Crystal & Space group & Functional & Mean atomic volume [Å^3/atom] \\
\hline
K$_{2}$Pt$_{2}$In & P$\bar{3}$m1 & r²SCAN+rVV10 & 26.4 \\